Computed values

Formula, Symmetry, Functional, Result
ScNi2Ge2, I4/mmm, r²SCAN, "resistivity times mean free path, ρλ (along c) 6.947 10⁻¹⁶ Ω m²"
AsPO2F6, P-1, rVV10, formation energy -2.2 eV per atom